First-principles data

When an O atom (bonded to 3 In; 3.34 Å from the defect) at an O vacancy holding one H (charge +1; as H on metal; the missing O was bonded to 2 In, 1 Ga and 1 Zn; nearest metals Ga at 2.0 Å, In at 2.0 Å, In at 2.5 Å, Zn at 2.8 Å and Zn at 3.5 Å) in underdense amorphous InGaZnO4 of density 4.75 g/cm³ is calculated with r²SCAN (remark: not checked against measurements; a learned potential made the glass; without the cell's charged background, about 0.2 eV higher per unit of positive charge; with the core hole its sign may differ), the initial-state O 1s binding-energy shift (relative to its element's mean in the defect-free film) is -0.06 eV and the initial-state O 1s binding-energy shift (relative to the same atom without the defect) is 0.35 eV.
When H interstitial in amorphous In2O3 (mean across samples) is calculated with HISS (remark: a learned potential made the glass; not checked against measurements; some of its traps are shallow in r2SCAN, and may ionise in a larger cell), the transition level below conduction band (+1/-1, between each charge's most stable site) is -0.70 eV.
We ran r2SCAN ΔSCF on r2SCAN+rVV10 geometries on a C atom (bonded to O and Mo; C-O 1.14 Å, C-Mo 2.11 Å; one of 2 alike) of intact adsorbed Mo(CO)6 on pristine p(2×2)-reconstructed Si(100) with buckled dimers (at a coverage of 0.85/nm²) (remark: its lab check passed, but had no case like this; at best metastable, as a reacted form is lower; less sure, as electrons probably drifted into a level that the hole pulls down) and found that its core-level C 1s binding energy (from the vacuum level of the adsorbate-free surface, calibrated to one measured line) is 292.45 eV.
When the reaction Si-O + H2S → Si-SH + H-O of one molecule with one Si-O bond in OSG (SiCOH) with two methyl groups per three Si atoms (modeled as Si27C18O45H54) (in the reaction product, for a 1.62 Å bond chosen as representative, where the Si under attack was bound to 3 O and 1 C and the departing O to 2 Si at 150° to the bond) is calculated with r2SCAN+rVV10 (remark: the glass is a bond-switching model), the distance from the attacked Si to the leaving O is 3.65 Å, the distance from the attacked Si to the molecule's S is 2.14 Å, the distance from the molecule's S to the transferred H is 2.52 Å and the distance from the leaving O to the transferred H is 0.97 Å.
We ran r²SCAN on a neutral scandium vacancy defect (VSc) in ScAl (space group Pm-3m) (reference state for the removed atom: pure Sc) (remark: not checked against measurements) and found that its formation energy is 1.3 eV.
When a Mo atom (in C6MoO6; bonded to 6 C) of reacted Mo(CO)6 (turned into C6H2MoNO6 (with NH2 from the slab, on Si)) on amorphous Si3N4 bearing 4.3 NH2 groups and 4.3 NH groups per square nanometer (at a coverage of 0.86/nm²) is calculated with PBEsol ΔSCF on r2SCAN+rVV10 geometries (remark: its lab check passed, but had no case like this; one small patch, and a learned potential made the glass; the surface is metastable, as it has a lower form; its calibration, in a metal, may not carry over; other products may be lower; less sure for a transition metal in a compound), the core-level Mo 3d5/2 binding energy (from the vacuum level of the adsorbate-free surface, calibrated to one measured line) is 232.00 eV.
We ran RPBE//r2SCAN+rVV10 on the etch step (*O)Si(OH)3 + HF(g) → *OH + SiF(OH)3(g) (HF breaking the last Si-O back bond; once the site has reacted with 1 H2O) on α-quartz SiO2(0001) with 9.7 geminal silanols per nm² (1.44 nm² cell) (remark: not checked against measurements) and found that its adsorption energy before reaction (negative if bound) is -0.08 eV, its reaction energy (from the separated reactants to the separated products) is -0.58 eV, its reaction energy (from the separated reactants to the adsorbed products, before desorption) is -0.98 eV and its desorption energy of the gaseous product is 0.40 eV.
We ran ωB97X-D3(BJ) on the pre-reaction complex of the gas-phase oxidative addition RhCl(CO)2 + NH3 → RhH(NH2)Cl(CO)2 (multiplicity = 1) and found that its entropy at 298 K and 1 bar relative to the separated reactants is -148.5 J/(mol K) and its total Hirshfeld charge on the first reactant's atoms is -0.23 e.
We ran ωB97M-V/SMD//B3LYP-D4 on the first TS of the aqueous InF2(H2O)-OIn(OH)2(H2O) + HCl reaction (In-O bond breaking, cluster model of In2O3) (3 further explicit waters, etchant at 1 mol/L, its parts already together, a path on which the metal first binds the new group; at this point: In-Cl forms) and found that its In-O Wiberg bond order (bond to the leaving group) is 0.42, its intrinsic atomic orbital charge on the central In is 1.63 e, its intrinsic atomic orbital charge on the leaving O is -0.90 e and its In-Cl Wiberg bond order (forming bond) is 0.18.
We ran r2SCAN with a full core hole on an O atom (neighbours In at 2.14 Å (which has 6 O), In at 2.20 Å (5 O), In at 2.23 Å (5 O), In at 2.31 Å (5 O)) in amorphous In-Ga oxide (In:Ga = 3:1) (defect-free, quenched sample 3, 1 eV broadening, energy scale calibrated to ZnO's measured peak) (remark: such values missed their lab check; a learned potential made the glass) and found that its onset of the O K-edge absorption (where the cross-section reaches 0.25 Mb) is 531.40 eV, its centroid of the O K-edge absorption (over 528 to 548 eV) is 538.07 eV, its peak energy of the O K-edge absorption (1st of 4 peaks) is 532.9 eV, its peak energy of the O K-edge absorption (2nd of 4 peaks) is 538.6 eV, its peak energy of the O K-edge absorption (3rd of 4 peaks) is 541.2 eV and its peak energy of the O K-edge absorption (4th of 4 peaks) is 544.5 eV.
We ran r2SCAN-D4//ωB97X-D3(BJ) on the gas-phase dissociative electron attachment e⁻ + GeMeF3 → GeF3 + CH3⁻ (remark: not checked against measurements) and found that its thermochemical threshold energy at 0 K is 3.52 eV.
When an O atom (of a hydroxyl; neighbours Zn at 2.12 Å (which has 4 O), Zn at 2.18 Å (4 O), In at 2.22 Å (5 O); H at 0.972 Å; 0.97 Å from the defect) at interstitial H (charge +1; as a hydroxyl; nearest metals Zn at 2.5 Å, Zn at 2.6 Å, In at 2.7 Å, In at 3.0 Å and Zn at 3.3 Å) in amorphous InGaZnO_x (In/Ga/Zn molar ratio 5/1/6) is calculated with HSE06 ΔSCF on r2SCAN geometries (remark: a learned potential made the glass; without the cell's charged background, about 0.2 eV higher per unit of positive charge), the core-level O 1s binding-energy shift (relative to its element's mean in the defect-free film) is 2.05 eV.